DFT results

tetragonal BaTiO₃(110)/Sr₂Sn(001) was studied in r²SCAN+rVV10 with HSE06 band edges, where its valence band lineup (film measured from the substrate) equals -3.70 eV and its conduction band lineup (film measured from the substrate) equals -0.95 eV. CuAlTe₂(103)/AgInS₂(103) was studied in r²SCAN+rVV10 with HSE06 band edges (remark: not checked against measurements), where its valence band lineup (film measured from the substrate) equals 0.85 eV and its conduction band lineup (film measured from the substrate) equals 1.51 eV. Within r²SCAN+rVV10 with HSE06 band edges, C2/c Y2MoO6(010) on P21/c LaTaO4(100) is found to have a valence band lineup (film measured from the substrate) of 0.34 eV and a conduction band lineup (film measured from the substrate) of -1.33 eV. CaO(100)/Gd₃Ga₅O₁₂(110) was studied in r²SCAN+rVV10 with HSE06 band edges (remark: 4f levels left out), where its valence band lineup (film measured from the substrate) equals 0.63 eV and its conduction band lineup (film measured from the substrate) equals 0.74 eV. Within HSE06, CuInSe₂(110)/CdGeAs₂(110) (remark: not checked against measurements) is found to have a valence band lineup (film measured from the substrate) of -0.25 eV and a conduction band lineup (film measured from the substrate) of 0.04 eV. Within r²SCAN+rVV10 with HSE06 band edges, Ba₂PbO₄(001)/BaMg₂P₂(101̄1) is found to have a valence band lineup (film measured from the substrate) of -2.29 eV and a conduction band lineup (film measured from the substrate) of -1.63 eV. BaCu₂O₂(001)/BaZrO₃(100) was studied in r²SCAN+rVV10 with HSE06 band edges, where its valence band lineup (film measured from the substrate) equals 1.19 eV and its conduction band lineup (film measured from the substrate) equals -0.90 eV. Within r²SCAN+rVV10 with HSE06 band edges, ZnO(101̄0)/rhombohedral Al₂O₃(011̄2) is found to have a valence band lineup (film measured from the substrate) of 1.48 eV and a conduction band lineup (film measured from the substrate) of -4.19 eV. Experimentally, the interface of ZnO with Al2O3 has a valence band offset of 0 eV (in size, ZnO is Al-doped).